Within PW6B95-D3(BJ) on a saddle from the learned potential OrbMol-v2, the gas-phase abstraction SiHCl3 + Br → SiCl3 + HBr (remark: not checked against measurements; DFT didn't confirm this saddle) is found to have a ΔEel(TS) vs. isolated reactants for the S = 1/2 path of -1.5 kJ/mol.
the vapor-phase ligand metathesis of NbI5 with Al(C2H5)3 giving Nb(C2H5)I4 and Al(C2H5)2I was studied in PW6B95-D3(BJ) on a saddle from the learned potential OrbMol-v2 (remark: not checked against measurements; DFT didn't confirm this saddle), where its ΔEel(separated reactants → TS) for step 2 of 2 on the singlet potential energy surface equals -81.1 kJ/mol.
the gas-phase silyl-transfer reaction Ta((CH3)3CN)(N(CH3)2)3 + SiHCl3 ⟶ Ta((CH3)3CN)(N(CH3)2)2(SiCl3) + HN(CH3)2 was studied in ωB97M-V on a saddle from the learned potential OrbMol-v2 (remark: not checked against measurements; DFT didn't confirm this saddle), where its ΔEel(separated reactants → TS) for step 2 of 2 on the singlet potential energy surface equals 38.8 kJ/mol.
Within ωB97M-V on a saddle from the learned potential OrbMol-v2, the vapor-phase ligand metathesis of MoH2(O)Cl2 with SiH4 giving MoH3(O)Cl and SiH3Cl (remark: not checked against measurements; DFT didn't confirm this saddle) is found to have a saddle-point electronic energy on the singlet PES relative to the reactant asymptote of 76.0 kJ/mol.